First-principles data

diamond cubic Si [Fd-3m], interstitial Rh, charge +1, spin 1, about Td symmetry, nucleus: Si with 4 Si at 2.35 to 2.36 Å, 4.54 Å from the atom with the most spin, mean of 12 alike by HSE06 (remark: the isotropic part lacks core polarization) -> A_iso(²⁹Si) -6.80 MHz, anisotropic part b of the silicon-29 hyperfine interaction (where A∥ = a + 2b) -1.48 MHz
4H-carborundum, Si antisite on the C site complexed with a Sc-on-Si substitution, 4H polytype, charge 0, spin 1/2, on the quasi-cubic site of C and the quasi-cubic site of Si, about C3v symmetry, nucleus: Si with 4 C at 1.88 to 1.96 Å, 6.77 Å from the atom with the most spin by HSE06 (remark: the isotropic part lacks core polarization) -> A_iso(²⁹Si) -10.8 MHz, anisotropic part b of the silicon-29 hyperfine interaction (where A∥ = a + 2b) -1.28 MHz
alpha-quartz SiO2 [P3221], S on O's site next to interstitial O, charge +1, spin 1/2, about C1 symmetry, nucleus: Si with 4 O at 1.58 to 1.69 Å, 2.82 Å from the atom with the most spin by r²SCAN on HSE06 geometries (remark: the isotropic part lacks core polarization) -> A_iso(²⁹Si) 5.17 MHz, anisotropic part b of the silicon-29 hyperfine interaction (where A∥ = a + 2b) -0.92 MHz
beta-trisilicon tetranitride [#176], Ti-on-Si substitution complexed with a Mg-on-Si substitution, charge -1, spin 1/2, about C1 symmetry, nucleus: Si with 4 N at 1.72 to 1.74 Å, 1.74 Å from the atom with the most spin, the higher in isotropic coupling's size of 2 such by r²SCAN on HSE06 geometries (remark: the isotropic part lacks core polarization) -> A_iso(²⁹Si) 27.9 MHz, anisotropic part b of the silicon-29 hyperfine interaction (where A∥ = a + 2b) 0.22 MHz
zincblende Si0.5Ge0.5, Pd-on-Si substitution, an ordered alloy, charge +1, spin 1/2, about C3v symmetry, nucleus: Si with 4 Ge at 2.39 to 2.41 Å, 6.19 Å from the atom with the most spin, mean of 3 alike by HSE06 (remark: sensitive to the k-mesh; the isotropic part lacks core polarization) -> A_iso(²⁹Si) -18.2 MHz, anisotropic part b of the silicon-29 hyperfine interaction (where A∥ = a + 2b) -4.38 MHz